Computed values

## ZrTaTi2Si4 (space group Pm)
DFT (PBEsol) results
elastic Debye temperature θ_D: 528.8 K